ZnIn8, (100) thin film, slab thickness ca. 10 Å, Miller indices {110} in the underlying cubic lattice, Mg substitution at the outermost In positions by DFT (r2SCAN) → WF 3.72 eV